DFT results

Within rVV10, a neutral S vacancy (site 2 of 5) in TaW3S5Se3 (Pm) (24-atom cell, from the pure elements) is found to have a ΔEf of 3.51 eV.

Within PBEsol, a neutral missing gallium atom in rhombohedral Fe4GaGe3 (R3) (32-atom cell, from the pure elements) is found to have a ΔEf of 2.12 eV.

Within HSE06, a neutral missing nickel atom (4-fold site) in tetragonal SrNi2Sb2 (P4/nmm) (30-atom cell, from the pure elements) (remark: doubtful: it includes the strain energy of another functional's geometry) is found to have a ΔEf of 0.54 eV.

A neutral missing boron atom in monoclinic GaAlBN3 (Cc) (36-atom cell, from the pure elements) was studied in HSE06 (remark: doubtful: the cell, or its vacuum, may be too small for this result), where its ΔEf equals 7.94 eV.

Within r2SCAN, a neutral C interstitial in Ge6C (R3m) (42-atom cell, C-rich) is found to have a ΔEf of 0.97 eV.

A neutral missing zirconium atom in monoclinic Hf2Zr2Co2In5 (P2/m) (33-atom cell, from the pure elements) was studied in r2SCAN, where its ΔEf equals 2.64 eV.

A neutral Mo vacancy (next to 9 Mo and 5 Ta) in TaMo (P4mm) (24-atom cell, Ta-rich) was studied in HSE06 (remark: doubtful: it includes the strain energy of another functional's geometry), where its ΔEf equals 4.23 eV.

Within SevenNet-0 (machine-learned potential), a neutral Si vacancy (site 2 of 7) in SnGe2Si7 (P1) (30-atom cell, from the pure elements) is found to have a ΔEf of 1.11 eV.

Within MACE-MPA-0+D3(BJ) (machine-learned potential), neutral interstitial aluminum in tetragonal LiAgAl2S4 (I-4) (32-atom cell, from the pure elements) is found to have a ΔEf of 2.90 eV.

Within r2SCAN, a neutral zinc antisite on the copper site (site 3 of 4) in tetragonal Cu9ZnGa2 (P4/mmm) (48-atom cell, from the pure elements) is found to have a ΔEf of 0.12 eV.

Within HSE06, a neutral germanium antisite on the selenium site (site 3 of 5) in monoclinic SnGe5SSe5 (Pm) (24-atom cell, from the pure elements) (remark: doubtful: it includes the strain energy of another functional's geometry) is found to have a ΔEf of 1.84 eV.

Neutral interstitial tin in hexagonal BaCuSn (P63/mmc) (24-atom cell, from the pure elements) was studied in rev-vdW-DF2 (remark: doubtful: it includes the strain energy of another functional's geometry), where its ΔEf equals -0.24 eV.

A neutral antimony antisite on the bismuth site in orthorhombic Cs4Cu2SbBi (Amm2) (32-atom cell, from the pure elements) was studied in PBEsol, where its ΔEf equals -0.31 eV.

A neutral missing gold atom (14-fold site) in rhombohedral MgYAu4Al2 (R-3m) (32-atom cell, from the pure elements) was studied in r²SCAN+rVV10 (remark: doubtful: it includes the strain energy of another functional's geometry), where its ΔEf equals 0.92 eV.

Within PET-OMat-S+D3(BJ) (machine-learned potential), a neutral missing iodine atom in hexagonal CsVI3 (P63/mmc) (30-atom cell, from the pure elements) (remark: not the ground state) is found to have a ΔEf of 3.15 eV.

A neutral missing tin atom (4-fold site) in tetragonal Sr2Rh4AgSn3 (P-4m2) (30-atom cell, from the pure elements) was studied in r2SCAN, where its ΔEf equals 2.83 eV.

Within r2SCAN, a neutral missing nitrogen atom (site 2 of 3) in monoclinic In8N3P2As3 (Pm) (32-atom cell, from the pure elements) is found to have a ΔEf of 0.39 eV.

A neutral Sr-on-Hf antisite in Ba2SrHf2O7 (I4/mmm) (24-atom cell, from the pure elements) was studied in BEEF-vdW (remark: doubtful: it includes the strain energy of another functional's geometry), where its ΔEf equals 9.70 eV.

A neutral K-on-Na antisite in KNaS (P4/nmm) (24-atom cell, from the pure elements) was studied in SevenNet-l3i5 (machine-learned potential), where its ΔEf equals 0.48 eV.

Within r2SCAN, a neutral missing hafnium atom (14-fold site) in tetragonal Hf2Pd2Cu2InGa (P-4m2) (32-atom cell, from the pure elements) is found to have a ΔEf of 1.55 eV.

A neutral missing aluminum atom (10-fold site) in hexagonal SrNi2Al9 (P6/mmm) (24-atom cell, from the pure elements) was studied in r2SCAN, where its ΔEf equals 1.02 eV.

A neutral Pt vacancy in VRuCoPt (Pmmm) (32-atom cell, from the pure elements) was studied in PBEsol, where its ΔEf equals 3.53 eV.

A neutral missing germanium atom in hexagonal Ta5BGe3 (P63/mcm) (36-atom cell, from the pure elements) was studied in HSE06 (remark: doubtful: it includes the strain energy of another functional's geometry), where its ΔEf equals 2.46 eV.

A neutral C interstitial in La4Sn3 (I-43d) (28-atom cell, Sn-rich) was studied in r2SCAN, where its ΔEf equals 1.62 eV.